Compound; Symmetry; System; Method; net magnetization [μ_B/atom]
Cl1 Cr2 I1 Se2; Pmm2, No. 25; (001) plane strained biaxially by +1%; r²SCAN+rVV10; 1.00